AlCuO4Si (R3), element: O, hole: whole by DFT (r2SCAN) → energy of the first peak relative to the first inflection point 4.0 eV